When monoclinic OsSbTe in P21/c, No. 14 (T = 300 K) is calculated with r²SCAN, the upper cut-off frequency enclosing 50% of the integrated spectral thermal conductivity κ(ω) is 71 cm-1 and the upper cut-off frequency enclosing 90% of the integrated spectral thermal conductivity κ(ω) is 135 cm-1.
When triclinic Al2Si4O12 in P-1, No. 2 (T = 300 K) is calculated with r²SCAN+rVV10, the upper cut-off frequency enclosing 50% of the integrated spectral thermal conductivity κ(ω) is 110 cm-1 and the upper cut-off frequency enclosing 90% of the integrated spectral thermal conductivity κ(ω) is 277 cm-1.
When orthorhombic PtCa2O4 in Cmmm, No. 65 (T = 600 K) is calculated with r²SCAN, the upper cut-off frequency enclosing 50% of the integrated spectral thermal conductivity κ(ω) is 96 cm-1 and the upper cut-off frequency enclosing 90% of the integrated spectral thermal conductivity κ(ω) is 222 cm-1.
When tetragonal BeZnTe2 in P-4m2, No. 115 (T = 300 K) is calculated with r²SCAN+rVV10, the upper cut-off frequency enclosing 50% of the integrated spectral thermal conductivity κ(ω) is 48 cm-1 and the upper cut-off frequency enclosing 90% of the integrated spectral thermal conductivity κ(ω) is 92 cm-1.
When orthorhombic SnMn2PbO8 in Cmmm, No. 65 (T = 300 K) is calculated with r²SCAN+U, the upper cut-off frequency enclosing 50% of the integrated spectral thermal conductivity κ(ω) is 88 cm-1 and the upper cut-off frequency enclosing 90% of the integrated spectral thermal conductivity κ(ω) is 263 cm-1.
We ran r²SCAN+rVV10 on orthorhombic MgCaBaAsP in Cmc21, No. 36 (T = 300 K) and found that its upper cut-off frequency enclosing 50% of the integrated spectral thermal conductivity κ(ω) is 46 cm-1 and its upper cut-off frequency enclosing 90% of the integrated spectral thermal conductivity κ(ω) is 150 cm-1.
We ran r²SCAN+rVV10 on monoclinic RhTeCl in C2/m, No. 12 (T = 300 K) and found that its upper cut-off frequency enclosing 50% of the integrated spectral thermal conductivity κ(ω) is 56 cm-1 and its upper cut-off frequency enclosing 90% of the integrated spectral thermal conductivity κ(ω) is 100 cm-1.
When orthorhombic CoLaB3O7 in Cmme, No. 67 (T = 600 K) is calculated with r²SCAN+U, the upper cut-off frequency enclosing 50% of the integrated spectral thermal conductivity κ(ω) is 110 cm-1 and the upper cut-off frequency enclosing 90% of the integrated spectral thermal conductivity κ(ω) is 682 cm-1.
We ran r²SCAN+rVV10 on monoclinic copper chromium thiophosphate in P21/c, No. 14 (T = 600 K) and found that its upper cut-off frequency enclosing 50% of the integrated spectral thermal conductivity κ(ω) is 53 cm-1 and its upper cut-off frequency enclosing 90% of the integrated spectral thermal conductivity κ(ω) is 108 cm-1.
When CaV(BO3)2 in P-1 (at 600 K) is calculated with r²SCAN+U, the upper cut-off frequency enclosing 50% of the integrated spectral thermal conductivity κ(ω) is 107 cm-1 and the upper cut-off frequency enclosing 90% of the integrated spectral thermal conductivity κ(ω) is 306 cm-1.
We ran r²SCAN on rhombohedral Au3SbS3 in R3c, No. 161 (T = 600 K) and found that its upper cut-off frequency enclosing 50% of the integrated spectral thermal conductivity κ(ω) is 22 cm-1 and its upper cut-off frequency enclosing 90% of the integrated spectral thermal conductivity κ(ω) is 87 cm-1.
When cubic praseodymium stannate in Fd-3m, No. 227 (T = 300 K) is calculated with r²SCAN, the upper cut-off frequency enclosing 50% of the integrated spectral thermal conductivity κ(ω) is 52 cm-1 and the upper cut-off frequency enclosing 90% of the integrated spectral thermal conductivity κ(ω) is 172 cm-1.